DFT results

At the rev-vdW-DF2//r²SCAN+rVV10 level, the reaction Ta(NMe2)5 → Ta(NMe2)4* + NMe2* (Ta(NMe2)5 = pentakis(dimethylamido)tantalum) at a full inhibitor layer of bis(dimethylamino)dimethylsilane (bound by SiMe2(NMe2)2 → SiC6H17N2* + ½ H2; 1.9 per nm²) on bare Ru(0001) (1.57 nm² cell) (remark: not checked against measurements; a product has no bond to the surface, and might desorb; the inhibitors move aside, over an unknown barrier) shows a reaction energy (from the separated reactants to the adsorbed products) of 0.97 eV.
According to HSE06, interstitial O in amorphous In-Ga-Zn oxide (In:Ga:Zn = 1:3:2) (at a site where it rests at charge 0 as a peroxide ion, with O bonded to Zn at 1.98 Å, Zn at 2.07 Å, and O bonded to Ga at 1.85 Å, Ga at 2.13 Å, Fermi level at the conduction band minimum, against ½O2) (remark: a learned potential made the glass; not checked against measurements, and a related check on crystals missed; one site in one model; includes a lasting rearrangement of the glass) has a formation energy (charge -2) of -1.29 eV.
At the binary-encounter-Bethe (BEB) theory on Hartree-Fock orbitals with an ωB97M-V threshold level, gaseous CF3OCHF2 (name: difluoromethyl trifluoromethyl ether) (remark: not checked against measurements) shows a total electron-impact ionization cross section at 15 eV of 0.0522 Å², a total electron-impact ionization cross section at 20 eV of 0.499 Å², a total electron-impact ionization cross section at 30 eV of 2.86 Å², a total electron-impact ionization cross section at 50 eV of 6.11 Å², a total electron-impact ionization cross section at 70 eV of 7.68 Å² and a total electron-impact ionization cross section at 100 eV of 8.56 Å².
According to r²SCAN+rVV10, the reaction Si-C + NH3 → Si-NH2 + H-C of one molecule with one Si-C bond in hydrogenated amorphous silicon carbide (a-SiC:H, 42 at.% H, Si40C44H60 cell) (at one 1.91 Å bond picked as typical, with the attacked Si bonded to 4 C, and the leaving C to 1 H and 3 Si at angles of 107°, 111° and 115° to the bond, at the transition state) (remark: the glass is a bond-switching model) has an imaginary wavenumber with the rest of the glass held still of 1226 cm-1, a distance from the attacked Si to the leaving C of 2.62 Å, a distance from the attacked Si to the molecule's N of 1.85 Å, a distance from the molecule's N to the transferred H of 1.22 Å and a distance from the leaving C to the transferred H of 1.39 Å.
According to LAK ΔSCF on r²SCAN geometries, an In atom (neighbours O at 2.09, 2.14, 2.20, 2.28 and 2.31 Å; H at 1.83 Å; nearest metal Zn at 3.00 Å; 1.83 Å from the defect) at an O vacancy holding one H (charge -1; as H on metal; the missing O was bonded to 3 In and 1 Zn; nearest metals Zn at 1.7 Å, In at 2.0 Å, In at 2.3 Å, In at 2.3 Å and Zn at 3.0 Å) in amorphous InGaZnO4 (remark: not checked against measurements; a learned potential made the glass; it may ionize in a larger cell; metals trap two of the electrons, and in HSE06 such forms are almost never as stable as charge +1; without the cell's charged background, about 0.2 eV higher per unit of positive charge) has a core-level In 3d binding-energy shift (relative to its element's mean in the defect-free film) of -0.31 eV.
According to ωB97M-V//ωB97X-D3(BJ), gas-phase CH3OH activation by Ir(acac)(CO)2 via oxidative addition to form IrH(CH3O)(acac)(CO)2 (acac: acetylacetonate) has a Eckart tunneling factor at the highest transition state (100 °C) of 4.7, a Eckart tunneling factor at the highest transition state (200 °C) of 2.4, a Eckart tunneling factor at the highest transition state (300 °C) of 1.7 and a Eckart tunneling factor at the highest transition state (400 °C) of 1.5.
According to RPBE//r²SCAN+rVV10, the reaction Si3H8(g) + H* → Si2H5* + SiH4(g) (exchange with a surface group; the molecule's Si atom gives one of its own H atoms to the leaving group, and takes the surface's) at a surface Si atom at a step's edge on H-passivated Si(001)-(2×1) with nonrebonded SB step edges (4.73 nm² surface cell) (remark: not checked against measurements) has an activation barrier (from the adsorbed state) of 1.69 eV, a transition-state energy (relative to the separated reactants) of 1.98 eV, a reverse barrier (from the adsorbed products) of 1.48 eV and an overall barrier (largest rise from any state to a later one, desorption included) of 1.98 eV.
According to ωB97M-V//ωB97X-D3(BJ), gas-phase fragmentation of the VOF2⁻ anion to F⁻ and neutral VOF (remark: not checked against measurements; unsure, as CCSD(T) disagrees) has a dissociation energy at 0 K of 4.40 eV.
According to r²SCAN-D4//ωB97X-D3(BJ), the gas-phase dissociative electron attachment e⁻ + InH(OEt) → In(OEt) + H⁻ (remark: not checked against measurements) has a thermochemical threshold energy at 0 K of 0.35 eV.
According to r²SCAN, SiGe (F-43m) with N on 3.12% of the Ge sites (7.3×10²⁰ cm⁻³) (ordered alloy, periodic array of neutral dopants, at the undoped r2SCAN lattice, site symmetry 3m, no spin-orbit coupling) (remark: not checked against measurements) has a shift on doping of the lowest level into which the valence band edge splits (minority spin) of -0.079 eV, a spectral weight of the lowest level into which the valence band edge splits (minority spin) of 60 %, a shift on doping of the second-lowest level into which the valence band edge splits (minority spin) of -0.037 eV and a spectral weight of the second-lowest level into which the valence band edge splits (minority spin) of 26 %.
According to scalar-relativistic LDA, the isolated neutral Be–C diatomic system (lowest-energy state found, with respect to the isolated atoms) (remark: not checked against measurements) has an interaction energy (1.2 Å apart) of 0.252 eV, an interaction energy (1.3 Å apart) of -1.179 eV and an interaction energy (1.4 Å apart) of -2.335 eV.
According to r²SCAN ΔSCF, the (As_Si–O_C) defect complex in 4H-SiC (space group P6_3mc, hexagonal) (4H polytype, charge +1, on the C site with 4 Si at 1.88 to 1.90 Å and the Si site with 4 C at 1.88 to 1.89 Å, atom: O with 3 Si at 1.78 to 1.83 Å, part of the defect) (remark: such values missed their lab check) has a core-level O 1s binding-energy shift (relative to O on C's site at charge +2) of -1.28 eV, an initial-state part of the O 1s shift (relative to O on C's site at charge +2) of -1.82 eV and a final-state (screening) part of the O 1s shift (relative to O on C's site at charge +2) of 0.54 eV.
According to r²SCAN+rVV10, the etch step (*N)2SiF2 + HF(g) + NH3(g) → (*N)SiF3 + *NH + NH3(g) (HF breaking the Si-N back bond, with NH3 as the proton's relay; once the site has reacted with 1 HF) on β-Si3N4(10-10) with surface densities of 4.5 NH2/nm² and 4.5 NH/nm² (1.32 nm² surface cell) has a zero-point correction to the co-adsorption energy of both molecules before reaction of 0.15 eV and a zero-point correction to the reaction energy (from the separated reactants to the separated products) of 0.12 eV.
At the PBE0-D3(BJ)/SMD//B3LYP-D4 level, HF-induced Si-Br cleavage in Si(SiH3)3-Br (halogen-etched Si cluster model, aqueous) (1 further explicit water, etchant at 1 mol/L, associative path) (remark: this method missed its lab check; rough, as its top isn't a saddle) shows a Gibbs energy barrier at 25 °C (largest rise from the reactants or any minimum reached first) of 96.2 kJ/mol and a log10 of the Eyring rate per bond in s⁻¹ (25 °C, 1 mol/L of etchant) of -4.1.
According to r²SCAN + Boltzmann transport with a constant relaxation time, orthorhombic LaAu (space group Cmcm, orthorhombic) (crystal structure from r2SCAN, cell edges a, c, b in order of increasing length) (remark: this method missed its lab check on Hall coefficients for a constant mean free path; the mean Hall coefficient's sign depends on the scattering that is assumed) has an ordinary weak-field Hall coefficient at 295 K (negative if electron-like) (field along a) of -2.03 ×10⁻¹⁰ m³/C, an ordinary weak-field Hall coefficient at 295 K (negative if electron-like) (field along b) of -2.37 ×10⁻¹⁰ m³/C, an ordinary weak-field Hall coefficient at 295 K (negative if electron-like) (field along c) of -1.70 ×10⁻¹⁰ m³/C and an ordinary weak-field Hall coefficient at 295 K (negative if electron-like) (averaged over directions) of -2.03 ×10⁻¹⁰ m³/C.
At the HSE06 on r²SCAN+rVV10 geometries level, a free-standing (001) film of 6 cation layers cut from monoclinic (P21/c) Hf0.5Zr0.5O2 (Hf and Zr in alternate planes, bare) (remark: not checked against measurements; the k-mesh can miss a band edge) shows an electron affinity (from the bulk band edge, face with the higher vacuum level) of 3.02 eV and an electron affinity (from the bulk band edge, face with the lower vacuum level) of 2.92 eV.
At the optB88-vdW on rev-vdW-DF2 geometries level, an ordered monolayer of the amine C8H19N (R-NH2 → RNH2*, R = octyl) on bare (0001)-oriented α-Al2O3 substrate (remark: this kind of calculation missed its lab check) shows a packing density with the lowest energy per molecule (out of 2.56, 3.41 and 5.11) of 2.56 molecules/nm².
According to r²SCAN-D4//ωB97X-D3(BJ), the reaction Zr(O)H2(g) + e⁻ → Zr(O)H⁺(g) + H(g) + 2e⁻ (remark: not checked against measurements) has a thermochemical threshold energy at 0 K of 9.93 eV.
At the PBEsol level, polar orthorhombic (Pca21) ZrO2 with Y on 12.5% of the cation sites and F on 6.25% of the anion sites (zero external stress, single Zr28Y4O60F4 SQS cell, concerted ferroelectric switching via tetragonal geometry) (remark: not checked against measurements; the tetragonal structure is distorted) shows a switching barrier of 43.7 meV per formula unit, an energy of the reversed state relative to the start, with the dopants left in place of 17.2 meV per formula unit and a spontaneous polarization (half the charge switched along c) of 47.7 μC/cm².
At the rev-vdW-DF2 level, CH3C(CH2)NCHC adsorbate on Ni-terminated δ-Ni2Si(100) (lattice axes b < a < c) (remark: the surface itself rearranges) shows a shortest bond from adsorbate C to surface Si of 1.90 Å, a shortest bond from adsorbate C to surface Ni of 1.96 Å, a shortest bond from adsorbate N to surface Si of 1.89 Å, a longest C-C bond length within the adsorbate of 1.50 Å and a longest C-N bond length within the adsorbate of 1.42 Å.
According to RPBE//rev-vdW-DF2, the reaction Ta(N(CH3)2)(NH)* + H* → Ta(NH)* + HN(CH3)2* on N-terminated ε-TaN(10-11) (remark: the saddle is only one stage's, and another may be higher; DFT didn't follow the whole path) has an activation barrier from the separately adsorbed reactants of 2.00 eV.
At the PBE0-D3(BJ)/SMD//B3LYP-D4 level, the aqueous cleavage of the Si-O bond of Si(OH)3-OHf(OH)3 (a cluster model of a silicate of Hf) by HF with H3O⁺ (3 further explicit waters, etchant at 1 mol/L, its parts already together, associative path) (remark: this method missed its lab check; a structure keeps a stray imaginary mode; includes the metal's uptake of water; the metal may hold too few waters; forms with a further bridge, which can be much lower, were left out) shows a Gibbs energy of the first transition state relative to the separated reactants (Si-F forms and H transfer, 25 °C) of -32.0 kJ/mol.
According to optB88-vdW//rev-vdW-DF2, CH2NH2* → CH2* + NH2* on Hf/N-terminated HfN(100) (remark: not checked against measurements; the program warned about an electronic state) has a reaction energy (each species adsorbed separately) of -0.29 eV.
At the PBEsol level, anatase-phase TiO2 in which tin replaces 1 of the titanium atoms in 8 formula units (film orientation: (001), biaxial strain: -2%, SG: P-42m) (remark: not checked against measurements) shows a lowest zone-center optical phonon (24-atom cell, no LO-TO splitting) of 32 cm-1 and a highest zone-center optical phonon (24-atom cell, no LO-TO splitting) of 837 cm-1.